InGaZnO4 (amorphous, initially bare) after 2-for-1 substitution of F for O at 0.9 O sites per square nanometer, 1.16 nm² cell by r2SCAN+rVV10 (remark: from a provisional projection; one patch of a glass that a learned potential made) -> initial mean ICOHP of intact Ga–O backbonds, surface Ga later bonded to 2 added F -5.37 eV, mean ICOHP per intact Ga–O back bond in the modified surface, surface Ga carrying 2 added F -5.91 eV